Task: estimate the the study of doping limits (r2SCAN, against HSE06's band edges) result for CuGa3TeS4 [#1].
Answer: p-type doping limit relative to the valence band maximum 0.55 eV, n-type Fermi-level limit below EC 0.87 eV and lower of the n-type and p-type doping limits 0.55 eV